First-principles data

DD-PBE0 on HSE06 geometries run on zinc-blende gallium(III) arsenide [F-43m], complex of Sn on the Ga site and a vacancy on the Ga sublattice, charge -1, spin 1/2, about C1 symmetry, nucleus: As with 4 Ga at 2.45 to 2.48 Å, 4.09 Å from the atom with the most spin (remark: probably depends on the cell's size; sensitive to the k-mesh) finished: quadrupole coupling eQVzz/h of ⁷⁵As = 11.6 MHz, net spin on the atom (in its Voronoi cell) = 0.043 electrons